First-principles data

## monoclinic HfO2, Mg_Hf-C_O associate, charge +1, spin 1/2, on the O site with 3 Hf at a mean 2.08 Å, about C1 symmetry, nucleus: Mg with 6 O at 1.97 to 2.46 Å and 1 C at 2.16 Å, part of the defect, 2.16 Å from the atom with the most spin
PBEsol on HSE06 geometries results
quadrupole coupling eQVzz/h of ²⁵Mg: 10.2 MHz
net spin on the atom (in its Voronoi cell): 0.048 electrons

## MgO (Fm-3m), V_Mg-Ti_Mg associate, charge +2, spin 1, about C2v symmetry, nucleus: Mg with 6 O at 2.06 to 2.13 Å, 2.13 Å from the atom with the most spin
HSE06 results
remark: HSE06, which gave the structure, may spread the hole too far
quadrupole coupling eQVzz/h of ²⁵Mg: -2.60 MHz
field-gradient asymmetry η: 0.46
net spin on the atom (in its Voronoi cell): -0.009 electrons
net s spin on the atom (in its PAW sphere): -0.002 electrons
net p spin on the atom (in its PAW sphere): -0.002 electrons
net d spin on the atom (in its PAW sphere): -0.001 electrons

## beta-Ga2O3, Mg_Ga-C_O associate, charge 0, spin 1/2, on the O site with 3 Ga at a mean 1.91 Å and the Ga site with 6 O at a mean 2.00 Å, about C1 symmetry, nucleus: Mg with 5 O at 1.98 to 2.10 Å, part of the defect, 2.74 Å from the atom with the most spin
HSE06 results
quadrupole coupling eQVzz/h of ²⁵Mg: 13.4 MHz
field-gradient asymmetry η: 0.31
net spin on the atom (in its Voronoi cell): 0.031 electrons
net s spin on the atom (in its PAW sphere): 0.002 electrons
net p spin on the atom (in its PAW sphere): 0.003 electrons
net d spin on the atom (in its PAW sphere): 0.001 electrons

## h-BN, H_i-Mg_B associate, at the measured lattice, charge +1, spin 1/2, about C1 symmetry, nucleus: Mg with 4 N at 1.96 to 2.12 Å and 1 H at 2.12 Å, part of the defect, 2.0 Å from the atom with the most spin
r2SCAN on HSE06 geometries results
quadrupole coupling eQVzz/h of ²⁵Mg: -11.3 MHz
net spin on the atom (in its Voronoi cell): 0.001 electrons

## cubic GaP, Zn_Ga-Mg_Ga associate, charge -1, spin 1/2, about Cs symmetry, nucleus: Mg with 4 P at 2.45 to 2.52 Å, part of the defect, 2.52 Å from the atom with the most spin
HSE06 results
remark: probably depends on the cell's size
quadrupole coupling eQVzz/h of ²⁵Mg: 5.25 MHz
field-gradient asymmetry η: 0.28
net spin on the atom (in its Voronoi cell): 0.040 electrons
net s spin on the atom (in its PAW sphere): -0.001 electrons
net p spin on the atom (in its PAW sphere): 0.007 electrons
net d spin on the atom (in its PAW sphere): 0.003 electrons

## α-Al2O3, Y_Al-Mg_Al associate, charge +2, spin 3/2, about C1 symmetry, nucleus: Mg with 5 O at 1.89 to 2.41 Å, part of the defect, 2.52 Å from the atom with the most spin
PBEsol on HSE06 geometries results
quadrupole coupling eQVzz/h of ²⁵Mg: 15.0 MHz
net spin on the atom (in its Voronoi cell): 0.002 electrons

## 3C-SiC (F-43m), Mg_Si center, 3C polytype, charge +1, spin 3/2, about Td symmetry, nucleus: Mg with 4 C at 2.13 Å, part of the defect, 2.13 Å from the atom with the most spin
DD-PBE0 on HSE06 geometries results
quadrupole coupling eQVzz/h of ²⁵Mg: 0.00 MHz
net spin on the atom (in its Voronoi cell): 0.152 electrons

## rutile TiO2, Mg_Ti-F_O associate, charge 0, spin 1/2, about C1 symmetry, nucleus: Mg with 1 F at 2.01 Å and 5 O at 2.02 to 2.06 Å, part of the defect, 2.06 Å from the atom with the most spin
PBEsol on HSE06 geometries results
remark: this charge is never the stable one
quadrupole coupling eQVzz/h of ²⁵Mg: 4.36 MHz
net spin on the atom (in its Voronoi cell): -0.002 electrons